Calculated properties

hexagonal FeInO₃ (P6₃/mmc) / r2SCAN+rVV10 / ρ_calc: 6.24 g/cm^3 / energy relative to competing phases: 16 meV/atom / energy of cohesion: 5.03 eV atom⁻¹
BiIn₂GaS₆ (P2₁/m) / r2SCAN+rVV10 / ρ_calc: 5.00 g/cm^3 / energy relative to competing phases: -3 meV/atom / energy of cohesion: 3.63 eV atom⁻¹
Cd₁₂Zn₃SnSe₁₆ (I4̄3m) / r2SCAN+rVV10 / formation energy per atom: -0.69 eV atom⁻¹
Sc3Zr2C2N2 (R-3m), no spin / r2SCAN meta-GGA / cell volume per atom: 13.9 Å^3/atom
LaHfPd₆ (P4/mmm), neutral Pd-site vacancy (V_Pd) / r2SCAN meta-GGA / change in net magnetic moment per vacancy: 0.00 Bohr magnetons
molybdenite (molybdenum disulfide) (P6₃/mmc) / G₀W₀@r2SCAN / bandgap calculated with G0W0: 1.40 eV
Sc₅AsSe₄ (I4/m) / r2SCAN meta-GGA / compression modulus: 87 GPa
Ca₃AlO (Pm3̄m) / r2SCAN meta-GGA / modulus of rigidity: 32 GPa / Young's modulus: 80 GPa
MoRu₃ (P6̄m2), dilute Cd dopant / r2SCAN meta-GGA / solution energy of Cd relative to its pure element: 1.13 eV / Cd solution enthalpy at saturation: 1.13 eV / Cd impurity relaxation volume Ω_rel: 2.6 Å³
MgIrO₄ (010) (Cmmm) / PET-MAD / E_ads(H₂O, molecular) (MLIP energies and geometries): -0.73 eV
DyPt3Si2 (C2/m) / r2SCAN meta-GGA / formation energy per atom: -1.12 eV atom⁻¹
Ra₂Ti₃Ta₄O₁₈ (P2₁/c), start: r²SCAN / GW (G₀W₀@r2SCAN) / computed energy gap: 4.90 eV
rocksalt calcium polonide / HSE06 hybrid DFT / computed lowest direct bandgap: 2.48 eV / computed electronic band gap E_g with SOC included: 1.21 eV
BaZnS₂ (Pnma) / DD-r2SCANH with spin-orbit coupling / computed energy gap: 3.34 eV
La₄YTe₇ (Cm) / r2SCAN+rVV10 / formation energy per atom: -1.81 eV atom⁻¹
ScTi3N4 (Cmmm) / r2SCAN meta-GGA (remark: 100% if the elements aren't told apart) / percentage of total facet area from the dominant form in the equilibrium morphology: 66.6 %